Computed values

Within r2SCAN+rVV10, Rb3Tl3SrBr8 (R-3m) is found to have a Br 4p-band center vs. VBM (occupied states) of -1.30 eV.
Within r2SCAN+rVV10, Rb₅NbS₄Cl₂ (No. 38) is found to have a Cl 3p-band center vs. VBM (occupied states) of -1.98 eV.
Within r2SCAN+U+rVV10, indium titanium bromide (In₃TiBr₆) (No. 14) is found to have a Br 4p-band center vs. VBM (occupied states) of -2.95 eV.
Within r2SCAN+rVV10, sodium barium protactinium sulfide (Na₂Ba₃PaS₆) (No. 12) is found to have a S 3p-band center vs. VBM (occupied states) of -3.10 eV.
Within r2SCAN+rVV10, cesium barium yttrium iodide (CsBa₂YI₈) (No. 10) is found to have an I 5p-band center vs. VBM (occupied states) of -1.37 eV.
Within r2SCAN+U+rVV10, FeNpI6 (P-31m) is found to have an I 5p-band center vs. VBM (occupied states) of -1.68 eV.
Within r2SCAN+U+rVV10, thallium cadmium vanadium bromide (TlCdVBr₆) (No. 5) is found to have a V 3d-band center vs. VBM (occupied states) of -1.72 eV, a number of 4p electrons per bromine atom in filled states of 5.5 and a Br 4p-band center vs. VBM (occupied states) of -1.94 eV.
Within r2SCAN+rVV10, potassium lanthanum osmium iodide (K₂La₆OsI₁₂) (No. 14) is found to have an Os 5d-band center vs. VBM (occupied states) of -2.26 eV, a number of 5p electrons per iodine atom in filled states of 5.4 and an I 5p-band center vs. VBM (occupied states) of -4.04 eV.
Within r2SCAN meta-GGA, KCmS₄ (No. 125) is found to have a S 3p-band center vs. VBM (occupied states) of -3.30 eV.
Within r2SCAN+rVV10, Ba3Al2Bi4 (C2/c) is found to have a Bi 6p-band center vs. VBM (occupied states) of -1.91 eV.
cesium silver neptunium bromide (CsAgNpBr₅) (No. 15) was studied in r2SCAN+U, where its Np 5f-band center vs. VBM (occupied states) equals -0.44 eV, its number of 4p electrons per bromine atom in filled states equals 5.5 and its Br 4p-band center vs. VBM (occupied states) equals -2.48 eV.
Within r2SCAN+rVV10, silver copper aluminum telluride (AgCuAl₂Te₄) (No. 82) is found to have a Te 5s-band center vs. VBM (occupied states) of -11.59 eV, a number of 5p electrons per tellurium atom in filled states of 4.5 and a Te 5p-band center vs. VBM (occupied states) of -3.04 eV.
Within r2SCAN+rVV10, thallium silver titanium telluride (TlAg₃TiTe₄) (No. 215) is found to have a Ti 3d-band center vs. VBM (occupied states) of -1.79 eV, a number of 5s electrons per tellurium atom in filled states of 1.8, a Te 5s-band center vs. VBM (occupied states) of -11.05 eV, a number of 5p electrons per tellurium atom in filled states of 4.6 and a Te 5p-band center vs. VBM (occupied states) of -2.44 eV.
sodium manganese gallium selenide (NaMn₂GaSe₄) (No. 31) was studied in r2SCAN+rVV10, where its Se 4p-band center vs. VBM (occupied states) equals -2.05 eV.
Within r2SCAN+U+rVV10, rubidium bismuth copper chloride (RbBiCuCl₆) (No. 5) is found to have a Cu 3d-band center vs. VBM (occupied states) of -3.48 eV, a number of 3p electrons per chlorine atom in filled states of 5.5 and a Cl 3p-band center vs. VBM (occupied states) of -1.73 eV.
barium lanthanum chloride (BaLaCl₅) (No. 15) was studied in r2SCAN+rVV10, where its Cl 3p-band center vs. VBM (occupied states) equals -1.54 eV.
KAcSeS (R3m) was studied in r2SCAN+rVV10, where its Se 4p-band center vs. VBM (occupied states) equals -0.71 eV, its number of 3p electrons per sulfur atom in filled states equals 4.8 and its S 3p-band center vs. VBM (occupied states) equals -1.11 eV.
Li₂BaGeTeS₃ (No. 8) was studied in r2SCAN+rVV10, where its Te 5s-band center vs. VBM (occupied states) equals -10.04 eV, its number of 5p electrons per tellurium atom in filled states equals 4.9, its Te 5p-band center vs. VBM (occupied states) equals -1.40 eV, its number of 3p electrons per sulfur atom in filled states equals 5.0 and its S 3p-band center vs. VBM (occupied states) equals -2.17 eV.
K2GeSe3 (P-1) was studied in r2SCAN+rVV10, where its Se 4p-band center vs. VBM (occupied states) equals -1.39 eV.
ordered SnTe₀.₇₅S₀.₂₅ (No. 31) was studied in r2SCAN+rVV10, where its Te 5p-band center vs. VBM (occupied states) equals -3.18 eV, its number of 3p electrons per sulfur atom in filled states equals 4.6 and its S 3p-band center vs. VBM (occupied states) equals -3.65 eV.
Within r2SCAN+rVV10, K₂Sb₄S₇ (No. 15) is found to have a S 3p-band center vs. VBM (occupied states) of -2.23 eV.
CsRbSiTe2S (C2/m) was studied in r2SCAN+rVV10, where its Te 5s-band center vs. VBM (occupied states) equals -9.84 eV, its number of 5p electrons per tellurium atom in filled states equals 4.8, its Te 5p-band center vs. VBM (occupied states) equals -1.03 eV, its number of 3p electrons per sulfur atom in filled states equals 4.7 and its S 3p-band center vs. VBM (occupied states) equals -3.26 eV.
potassium sodium thallium bromide (K₂Na₃TlBr₆) (No. 12) was studied in r2SCAN+rVV10, where its Br 4p-band center vs. VBM (occupied states) equals -1.58 eV.
CsAgPS₃ (No. 12) was studied in r2SCAN+rVV10, where its S 3p-band center vs. VBM (occupied states) equals -2.19 eV.
cesium erbium silver telluride (CsEr₂Ag₃Te₅) (No. 63) was studied in r2SCAN+rVV10, where its Te 5s-band center vs. VBM (occupied states) equals -11.24 eV, its number of 5p electrons per tellurium atom in filled states equals 4.8 and its Te 5p-band center vs. VBM (occupied states) equals -2.62 eV.
Cd₃Ge₅Cl₁₆ (No. 8) was studied in r2SCAN+rVV10, where its Cl 3p-band center vs. VBM (occupied states) equals -2.52 eV.
Within r2SCAN meta-GGA, silver copper tantalum sulfide (Ag₂CuTaS₄) (No. 31) is found to have a S 3p-band center vs. VBM (occupied states) of -3.51 eV.
magnesium indium vanadium chloride (MgInVCl₆) (No. 5) was studied in r2SCAN+U+rVV10, where its Cl 3p-band center vs. VBM (occupied states) equals -3.23 eV.
ordered Bi₂Te₁.₅S₁.₅ (No. 160) was studied in r2SCAN+rVV10, where its Te 5p-band center vs. VBM (occupied states) equals -2.09 eV, its number of 3p electrons per sulfur atom in filled states equals 4.7 and its S 3p-band center vs. VBM (occupied states) equals -2.67 eV.
gold indium selenide (AuInSe₂) (No. 5) was studied in r2SCAN+rVV10, where its Se 4p-band center vs. VBM (occupied states) equals -2.46 eV.
indium chromium sulfide (InCrS₃) (No. 36) was studied in r2SCAN+rVV10, where its S 3p-band center vs. VBM (occupied states) equals -2.72 eV.
Within r2SCAN+rVV10, barium gold protactinium telluride (Ba₂AuPaTe₅) (No. 36) is found to have a Pa 5f-band center vs. VBM (occupied states) of -1.45 eV, a number of 5s electrons per tellurium atom in filled states of 1.8, a Te 5s-band center vs. VBM (occupied states) of -10.79 eV, a number of 5p electrons per tellurium atom in filled states of 4.7 and a Te 5p-band center vs. VBM (occupied states) of -2.32 eV.